DFT results

compound  symmetry  method  total magnetic moment per atom [Bohr magnetons per atom]
Sr2ScCrAsO3  P4/nmm  r2SCAN  0.0